Simulation summary

compound, symmetry, method, hole mass (harmonic mean over directions) [m_e]
rhombohedral Mg2SnGeO6, "R3, No. 146", PBE, 1.931